Calculated properties

Task: estimate the vdW-DF3-opt2 result for the point defect Ga_Si in W2Si (space group Fddd) (1 out of 12) (remark: doubtful: it includes the strain energy of another functional's geometry).
Answer: energy of substitution 1.2 eV

Task: estimate the PBEsol result for Ge substituting for In in CrVO4-type InPO4 (space group Cmcm) (1 in 6).
Answer: energy of substitution 2.2 eV

Task: estimate the HSE06 result for the point defect Cs_Rb in Rb2HgSnTe4 (space group I-42m) (1 out of 8).
Answer: energy of substitution 0.0 eV

Q: What does PET-MAD-S 1.6 (machine-learned potential) give for the point defect Sr_La (7-fold site) in La4Ni3Pb4 (space group R3) (1 out of 12)?
A: The energy of substitution is 0.2 eV.

Q: What does MS0 give for the point defect Tl_Al (site 3 of 3) in ordered In0.2Ga0.2Al0.6Sb (space group P1) (1 out of 9) (remark: doubtful: it includes the strain energy of another functional's geometry)?
A: The energy of substitution is 0.8 eV.

Q: What does r2SCAN+rVV10 give for the point defect Se_Cl (next to 2 Cd and 2 Sr) in SrPbCdO2Cl2 (space group Cm) (1 out of 8)?
A: The energy of substitution is 2.8 eV.

Task: estimate the PBEsol result for the point defect Mo_Si in Fe2Si (space group P-3m1) (1 out of 12).
Answer: energy of substitution 1.7 eV

Q: What does r²SCAN give for Mn substituting for Co in Y4CoCu3 (space group Pmm2) (1 in 4)?
A: The energy of substitution is -0.3 eV.

Task: estimate the rev-vdW-DF2 result for the point defect Au_Pd in PdNb2S4Se2 (space group C2/m) (1 out of 5) (remark: doubtful: it includes the strain energy of another functional's geometry).
Answer: energy of substitution 0.9 eV

Task: estimate the PBEsol result for the point defect Cu_Ti in Ti2C (space group I41/amd) (1 out of 16).
Answer: energy of substitution 2.8 eV

Q: What does rVV10 give for the point defect Br_Se in Y5NiSe4 (space group I4/m) (1 out of 12) (remark: doubtful: it includes the strain energy of another functional's geometry)?
A: The energy of substitution is 0.8 eV.

Q: What does PBEsol give for the point defect Ge_Nb in KNaLaNbO5 (space group P4/nmm) (1 out of 4)?
A: The energy of substitution is 5.8 eV.

Q: What does r²SCAN give for the point defect Fe_Co in Cu2CoSiO5 (space group C2/m) (1 out of 4)?
A: The energy of substitution is -0.4 eV.

Task: estimate the MS0 result for the point defect N_S (site 2 of 3) in Ta2PdS6 (space group C2/m) (1 out of 18) (remark: doubtful: it includes the strain energy of another functional's geometry).
Answer: energy of substitution 2.0 eV

Task: estimate the r2SCAN+D3(BJ)-ATM result for V substituting for Ga in wurtzite GaN (space group P63mc) (1 in 24).
Answer: energy of substitution 0.1 eV

Q: What does PBEsol give for the point defect Pb_Sn in AuSnAs (space group P3m1) (1 out of 9)?
A: The energy of substitution is 0.3 eV.

Q: What does MS0 give for the point defect Ga_B in TaAlB (space group C2/c) (1 out of 10) (remark: doubtful: it includes the strain energy of another functional's geometry)?
A: The energy of substitution is 2.5 eV.

Task: estimate the HSE06 result for the point defect Al_Pt in RuPt (space group P4/nmm) (1 out of 16).
Answer: energy of substitution -1.9 eV

Task: estimate the r2SCAN+D3(BJ) result for the point defect Y_Pd (site 2 of 2) in D022 TaPd3 (space group I4/mmm) (1 out of 27).
Answer: energy of substitution 2.0 eV

Task: estimate the rVV10 result for Se substituting for Po in Pb2Bi2S3Po2 (space group P-3m1) (1 in 8).
Answer: energy of substitution -0.4 eV

Q: What does r²SCAN give for W substituting for V (5-fold site) in Ti2V3C4 (space group C2/m) (1 in 9)?
A: The energy of substitution is 1.0 eV.

Task: estimate the PBEsol result for Mo substituting for Pb in rock-salt PbSe (space group Fm-3m) (1 in 16) (remark: doubtful).
Answer: energy of substitution 2.5 eV

Task: estimate the HSE06 result for Mg substituting for Al (next to 5 As and 1 P) in GaAl6P3As4 (space group C2/m) (1 in 18) (remark: doubtful: it includes the strain energy of another functional's geometry).
Answer: energy of substitution -0.2 eV

Q: What does PET-OMAD-S (machine-learned potential) give for the point defect Bi_Sn in Sn3PtS7Te (space group R3m) (1 out of 6)?
A: The energy of substitution is 1.0 eV.

Q: What does HSE06 give for the point defect Ta_Hf (site 1 of 3) in Hf3SnO8 (space group P2) (1 out of 6) (remark: doubtful: it includes the strain energy of another functional's geometry)?
A: The energy of substitution is 3.6 eV.

Task: estimate the PET-OMat-S (machine-learned potential) result for the point defect Te_S (next to 2 Au) in LaAuS2 (space group Pc) (1 out of 16).
Answer: energy of substitution 0.8 eV

Task: estimate the PBEsol result for Ni substituting for Rh (site 3 of 3) in Y4Rh3Pd (space group P4/mmm) (1 in 12).
Answer: energy of substitution 1.0 eV

Q: What does PBEsol give for Co substituting for Pt (next to 3 Pt and 3 Te) in mitrofanovite Pt3Te4 (space group R-3m) (1 in 12)?
A: The energy of substitution is 1.0 eV.

Q: What does HSE06 give for Cu substituting for Pt in La3Pt2Zn4 (space group C2/m) (1 in 6) (remark: doubtful: it includes the strain energy of another functional's geometry)?
A: The energy of substitution is 2.1 eV.

Task: estimate the MACE-MPA-0 (machine-learned potential) result for the point defect Ag_Pd in HfPd (space group Cmcm) (1 out of 12).
Answer: energy of substitution 1.6 eV

Task: estimate the MACE-MPA-0 (machine-learned potential) result for the point defect Hf_Sn in stannite-type Cu2ZnSnSe4 (1 out of 5).
Answer: energy of substitution -1.8 eV

Task: estimate the PET-OMat-S (machine-learned potential) result for In substituting for Cu in Sr2CuSi2O7 (space group P-421m) (1 in 4).
Answer: energy of substitution -2.3 eV